CsMgH3 (space group R-3m), O substituting for H (site 1 of 2), 3.7% O; PBEsol (remark: doubtful: the moment doesn't fit the electron count, so bands are partly filled on this k-mesh); cell spin magnetic moment 0.824 μ_B; maximum local spin moment 0.120 μ_B
montebrasite (LiHAlPO₅), Sn atom occupying a P lattice site, substitution level 1/4; PBEsol; cell spin magnetic moment 1 μ_B; maximum local spin moment 0.396 μ_B
Rb₂AsP₂ (space group #69), neutral P vacancy, 30 atoms per supercell; LDA; cell spin magnetic moment 0.995 μ_B; maximum local spin moment 0.309 μ_B
delafossite AgAlO2 (space group R-3m), Ge substituting for Ag, 14.3% Ge; PBEsol (remark: doubtful); cell spin magnetic moment 0.443 μ_B; maximum local spin moment 0.053 μ_B
ZrMoO5 (space group C2/c), N substituting for O (site 2 of 3), 10% N; TASK; cell spin magnetic moment 0.999 μ_B; maximum local spin moment 0.408 μ_B
Ba₂WO₅ (space group #62), Fe atom occupying a W lattice site, substitution level 1/4; PBEsol+U; cell spin magnetic moment 4 μ_B; maximum local spin moment 2.713 μ_B
nickel orthosilicate spinel, Ag atom occupying a Ni lattice site, substitution level 1/8; PBEsol+SOC (remark: doubtful: the moment doesn't fit the electron count, so bands are partly filled on this k-mesh); cell spin magnetic moment 14.41 μ_B; maximum local spin moment 1.556 μ_B; maximum absolute local orbital moment 0.146 μ_B
β-KP₂SbSe₆, neutral Se on the Sb site, 40 atoms per supercell; r2SCAN+D3(BJ); cell spin magnetic moment 1 μ_B; maximum local spin moment 0.276 μ_B
ordered Mg₀.₇₅Cd₀.₂₅Se (space group #215), Sb atom occupying a Se lattice site, substitution level 1/16; optB88-vdW; cell spin magnetic moment 0.998 μ_B; maximum local spin moment 0.222 μ_B
BaCoP2O7 (space group P-1), Si substituting for P (site 1 of 2), 1 in 12; r2SCAN; cell spin magnetic moment 19 μ_B; maximum local spin moment 2.765 μ_B
Na₂CaSnBr₆ (space group #146), Mg atom occupying a Na lattice site (site 2 of 2), substitution level 1/6; r2SCAN; cell spin magnetic moment 1 μ_B
Al₂BP₂As (space group #156), neutral As vacancy, 54 atoms per supercell; PBEsol (remark: doubtful: the moment doesn't fit the electron count, so bands are partly filled on this k-mesh); cell spin magnetic moment 0.776 μ_B; maximum local spin moment 0.083 μ_B
Ru₂CoCu (space group #187), neutral Cu on the Co site, 36 atoms per supercell; SOGGA (remark: doubtful); cell spin magnetic moment 7.198 μ_B
cinnabar-type CdTe (space group P3121), Mn substituting for Cd, 1 in 12; vdW-DF; cell spin magnetic moment 5 μ_B; maximum local spin moment 4.407 μ_B
InGa₃Al₄Se₈ (space group #156), Fe atom occupying a Ga lattice site (site 3 of 3), substitution level 1/9; r2SCAN+rVV10; cell spin magnetic moment 3 μ_B; maximum local spin moment 3.075 μ_B
indium phosphide (InP), Mo atom occupying an In lattice site, substitution level 1/16; HSE06 (remark: doubtful: a missing or small moment may come from starting with too little spin, or none); cell spin magnetic moment 1 μ_B; maximum local spin moment 0.799 μ_B
ordered In₀.₅Ga₀.₅F₃ (space group #163), neutral In vacancy, 48 atoms per supercell; r2SCAN; cell spin magnetic moment 3 μ_B; maximum local spin moment 0.481 μ_B
ordered Mg₀.₂₅Zn₀.₇₅Se (space group #215), neutral Zn vacancy, 32 atoms per supercell; HSE06 (remark: doubtful); cell spin magnetic moment 0.250 μ_B; maximum local spin moment 0.034 μ_B
ScSbO₄ (space group #15), neutral Sc vacancy, 24 atoms per supercell; DD-RSH-CAM; cell spin magnetic moment 3 μ_B; maximum local spin moment 0.748 μ_B
Y2Sc4InN7 (space group C2/m), neutral Sc vacancy (site 1 of 2), 42-atom cell; r2SCAN+rVV10 (remark: doubtful: the moment doesn't fit the electron count, so bands are partly filled on this k-mesh); cell spin magnetic moment 2.213 μ_B; maximum local spin moment 0.342 μ_B
Ba₂Sr₇ (space group #162), neutral Ba vacancy, 27 atoms per supercell; PBEsol (remark: doubtful: the moment doesn't fit the electron count, so bands are partly filled on this k-mesh); cell spin magnetic moment 2.166 μ_B; maximum local spin moment 0.068 μ_B
sulfur (S) (space group #145), substitutional Li atom (site 2 of 2), substitution level 1/27; rVV10; cell spin magnetic moment 1 μ_B; maximum local spin moment 0.172 μ_B
ScBiO₄ (space group #65), Cd atom occupying a Sc lattice site, substitution level 1/4; r2SCAN; cell spin magnetic moment 0.997 μ_B; maximum local spin moment 0.136 μ_B
GaAl₆BN₈ (space group #216), neutral B on the N site (next to 1 B), 32 atoms per supercell; optPBE-vdW; cell spin magnetic moment 1.999 μ_B; maximum local spin moment 0.583 μ_B